Computed values

Within PBEsol, orthorhombic AlGaS2Te (space group Imm2) (1 + 1 superlattice) is found to have a shear sound speed (polycrystalline) of 2.285 km/s and a θD from the mean sound velocity of 257.2 K. Within vdW-DF-cx, tetragonal CdPdPtSc (space group I-4m2) is found to have an electronic density of states near the Fermi level (within about 0.4 eV) of 0.499 states/eV per atom. rhombohedral B4NbW (space group R-3m) (2 + 2 superlattice) was studied in MGGAC, where its calculated band gap Eg equals 0.00 eV. Within optB88-vdW, 3R-tungsten disulfide (space group R3m) (remark: doubtful: it includes the strain energy of another functional's geometry) is found to have a ΔHf of -0.97 eV/atom. As measured, WS2 (C7, P63/mmc) has a formation enthalpy of -259.4 kJ/mol (298.15 K). Within PBEsol, Y2SiGe (space group Amm2) (1 + 1 superlattice) is found to have a cell volume per atom of 21.5 A^3/atom. orthorhombic CoFe2Ir7Ni2 (space group Cmmm) (1 + 1 superlattice) was studied in HSE06, where its calculated band gap Eg equals 0.00 eV. Within PBEsol+DMFT, tetragonal RhTi2 (space group I4/mmm) is found to have a largest persistent d-electron local moment in the paramagnet of 0.095 Bohr magnetons, a largest instantaneous d-electron local moment of 1.624 Bohr magnetons and a quasiparticle mass enhancement factor m*/mb of 1.149. tetragonal CoFe2Mn (space group P4/mmm) (1 + 1 superlattice) was studied in PBEsol, where its magnetic moment equals 1.85 μB per atom. A15 PdV3 was studied in HSE12, where its electronic density of states near the Fermi level (within about 0.4 eV) equals 0.755 states/eV per atom. Within LDA, A15 Mo3Si (space group Pm-3n) is found to have an electronic density of states near the Fermi level (within about 0.4 eV) of 0.499 states/eV per atom. orthorhombic Ag3Cu3Sn2 (space group Pmm2) (1 + 1 superlattice) was studied in r2SCAN, where its average bond length from Ag to its 12 closest atoms equals 2.875 Å. orthorhombic Co2HfMn2Zn (space group Imm2) (1 + 1 superlattice) was studied in SevenNet-l3i5 (machine-learned potential) (remark: not the ground state), where its incompressibility equals 131 GPa. Within LDA, tetragonal CdHgSe2 (space group P4/mmm) (1 + 1 superlattice) is found to have a cell volume per atom of 21.9 A^3/atom. tetragonal BiCoIn2La (space group P4/mmm) was studied in r2SCAN, where its C33 equals 106.7 GPa, its C44 equals 22.37 GPa, its Hill-averaged Poisson ratio equals 0.335, its speed of sound (longitudinal, polycrystalline) equals 3.477 km/s, its shear sound speed (polycrystalline) equals 1.734 km/s and its θD from the mean sound velocity equals 196.4 K. Ba3Sr3Sn2O2 (space group R-3m) (1 + 1 superlattice) was studied in PBEsol+D3, where its cell volume per atom equals 28.5 A^3/atom. orthorhombic C2NbSi (space group Pmc2_1) was studied in WC (remark: doubtful: it includes the strain energy of another functional's geometry), where its ΔHf equals 0.06 eV/atom. tetragonal AlCr4Ga (space group P4/mmm) (1 + 1 superlattice) was studied in PET-OMat-S (machine-learned potential), where its cell volume per atom equals 12.6 A^3/atom. Within PBEsol, Nb2RuCo3 (space group R-3m) is found to have an electronic density of states near the Fermi level (within about 0.4 eV) of 1.451 states/eV per atom. tetragonal CaPPd2Si (space group I4mm) was studied in BLYP, where its electronic density of states near the Fermi level (within about 0.4 eV) equals 0.426 states/eV per atom. Within r2SCAN+rVV10, tetragonal CsMg2RbSb2 (space group P4mm) is found to have a cell volume per atom of 34.9 A^3/atom. Within PBEsol+DMFT, cubic Co4PtW (space group F-43m) is found to have a largest persistent d-electron local moment in the paramagnet of 0.521 Bohr magnetons, a largest instantaneous d-electron local moment of 1.535 Bohr magnetons and a quasiparticle mass enhancement factor m*/mb of 1.731. An isolated sheet of NiO2 (nickel dioxide) was studied in r2SCAN+D3(BJ), where its ΔHf equals -0.84 eV/atom. AgPtCu2 (space group P2/c) (2 + 2 superlattice) was studied in PBEsol, where its ΔHf equals 0.01 eV/atom. orthorhombic Co4NbTi (space group Pmma) (2 + 2 superlattice) was studied in r2SCAN (remark: doubtful), where its ΔHf equals -0.16 eV/atom.